Simulation summary

Y3ScS6 (P21/m), at 600 K
functional: r²SCAN
lattice heat conductivity: 1.8 W m-1 K-1
isotopically pure lattice thermal conductivity: 1.8 W m-1 K-1
lattice contribution to the thermal conductivity with 100 nm grains: 1.5 W m-1 K-1
lattice component of thermal diffusivity: 1.0 mm²/s
isochoric heat capacity per unit volume: 1.82 MJ/(m³ K)
anharmonic linewidth/frequency (heat-capacity-weighted, %): 3.7

RbBe2PH2 (Cmcm), temperature: 300 K
functional: r²SCAN
lattice thermal conductivity (κl) along [100]: 1.8 W m-1 K-1
b-direction phonon thermal conductivity kph: 1.9 W m-1 K-1
phonon thermal conductivity parallel to c: 12 W m-1 K-1

Cs3Nb2Br9 (cesium niobium bromide) (P63/mmc), temperature: 300 K
functional: r2SCAN+rVV10
lattice heat conductivity: 0.42 W m-1 K-1
isotopically pure lattice thermal conductivity: 0.42 W m-1 K-1
lattice contribution to the thermal conductivity with 100 nm grains: 0.37 W m-1 K-1
lattice component of thermal diffusivity: 0.35 mm²/s
isochoric heat capacity per unit volume: 1.22 MJ/(m³ K)
anharmonic linewidth/frequency (heat-capacity-weighted, %): 4.6

Sr3Ge2B6O16 (P-1), temperature: 300 K
functional: r²SCAN
lattice thermal conductivity (κl) along [100]: 3.8 W m-1 K-1
b-direction phonon thermal conductivity kph: 2.4 W m-1 K-1
phonon thermal conductivity parallel to c: 4.1 W m-1 K-1